Simulation summary

formula	space group	system	functional	remark	result
ordered Ba0.5Sr0.5Zn	P4/mmm	-	DFT-LDA	-	density of states within about 0.2 eV of the Fermi level 0.482 states/eV per atom; mean Fermi velocity 6.383 10⁵ m/s
NiSn4	I4/mmm	-2.4% biaxial strain in the (001) plane	optB88-vdW	-	calculated band gap 0.00 eV
La2Au4ZnCd3	C222	-	DFT-LDA	-	density of states within about 0.4 eV of the Fermi level 0.531 states/eV per atom
Ruddlesden-Popper Sr3Fe2O6	-	-	GGA-PBEsol	not the ground state	net magnetic moment 0.76 μB per atom